Simulation summary

Compound  Space group  Functional  Remark  Formation energy [eV per atom]
TaCuGe  Pnma  HSE06  doubtful: it includes the strain energy of another functional's geometry  -0.25
Hf2Pd3Ag  P4mm  PET-OMat-S (machine-learned potential)  -  -0.68
Sr2Zr3O8  C2/m, monoclinic  HSE06  -  -3.42
Nb4B7C  P-6m2  HSE06  -  -0.56
IrNi6Cu3Ag2  Immm, orthorhombic  r²SCAN  doubtful  0.22
Y2InSn2  P4/mbm, tetragonal  r²SCAN+D3(BJ)-ATM  -  -0.69
MgZnSn2P4O16  C2/m, monoclinic  r²SCAN  -  -2.34
Sr2IrCuO6  I4/m, tetragonal  HSE06  not the ground state; doubtful: it includes the strain energy of another functional's geometry  -1.60